{"formula": "amorphous gallium-zinc oxide (1:2 Ga:Zn)", "case": "Zn atom (bonded to 5 O and 1 H; to 5 O without the defect; 1.80 Å from the defect) at interstitial H (charge -1; as H on metal; nearest metals Ga at 1.6 Å, Zn at 1.8 Å, Zn at 2.8 Å, Ga at 2.9 Å and Ga at 2.9 Å)", "xc": "HSE06 on r2SCAN geometries", "remark": "such values missed their lab check; a learned potential made the glass; usually not the lowest form at this charge", "C_Q(⁶⁷Zn) [MHz]": -7.3}
{"formula": "low-density a-InGaZnO4 (ρ = 5.53 g/cm³)", "case": "Zn atom (bonded to 5 O at 1.92 to 2.41 Å), undefected host, quenched structure no. 2", "xc": "HSE06 on r2SCAN geometries", "remark": "such values missed their lab check; a learned potential made the glass", "C_Q(⁶⁷Zn) [MHz]": -18.6}